We ran MACE-MPA-0 (machine-learned potential) on tetragonal Zr4MoGa3 (I4/mcm, no. 140) and found that its shear modulus (Hill average) is 58.76 GPa, its Young's modulus (Hill average) is 149.7 GPa, its elastic constant C11 is 191.5 GPa, its elastic constant C12 is 77.10 GPa, its elastic constant C13 is 59.72 GPa and its elastic constant C33 is 215.8 GPa. When tetragonal Nb2In5 (P4/mbm, no. 127) is calculated with PET-OMAD-S (machine-learned potential), the shear modulus (Hill average) is 55.45 GPa, the Young's modulus (Hill average) is 139.6 GPa, the elastic constant C11 is 166.3 GPa, the elastic constant C12 is 58.28 GPa, the elastic constant C13 is 50.39 GPa and the elastic constant C33 is 221.1 GPa. When Hg5Se2Te3 (I-4m2) is calculated with PET-MAD-S 1.6 (machine-learned potential), the shear modulus (Hill average) is 10.99 GPa, the Young's modulus (Hill average) is 30.27 GPa, the elastic constant C11 is 61.22 GPa, the elastic constant C12 is 24.01 GPa, the elastic constant C13 is 37.51 GPa and the elastic constant C33 is 47.91 GPa. We ran EAM (force field) on tetragonal Fe6CoNi3 (P4mm, no. 99) and found that its shear modulus (Hill average) is 45.09 GPa, its Young's modulus (Hill average) is 121.6 GPa, its elastic constant C11 is 240.8 GPa, its elastic constant C12 is 36.32 GPa, its elastic constant C13 is 123.5 GPa and its elastic constant C33 is 152.3 GPa.